Simulation summary

We ran r2SCAN on tetragonal AlRh4Tm (space group I4/mmm, No. 139) (element: Al) and found that its average screening-induced shift of the aluminum 2p3/2 level is 0.47 eV.